First-principles data

At the DFT (r2SCAN) level, the (001) surface of CsUVO6 (P21/c) (ending in O over V) shows an outward relaxation of surface O atoms relative to the slab center of -0.15 Å.
According to r²SCAN+rVV10, the (0001) surface plane of rhombohedral SbI3 (3 I termination above 2 Sb) has an outward relaxation of surface I atoms relative to the slab center of 0.01 Å.
At the DFT (r2SCAN) level, the (10-10) surface of Ba3MgSb2O9 (P63/mmc) (ending in Ba2O2 (out of Ba2Sb2O2) over 2 O, 2 Sb (out of Ba2Sb2O2) and 4 O) shows an outward relaxation of surface O atoms relative to the slab center of 0.02 Å and an outward relaxation of surface Ba atoms relative to the slab center of -0.21 Å.
According to DFT (r2SCAN), the (110) surface plane of intermetallic Sr2Rh (#225) (a half layer of Sr2Rh termination above Sr2Rh) has an outward relaxation of surface Rh atoms relative to the slab center of -0.40 Å and an outward relaxation of surface Sr atoms relative to the slab center of -0.18 Å.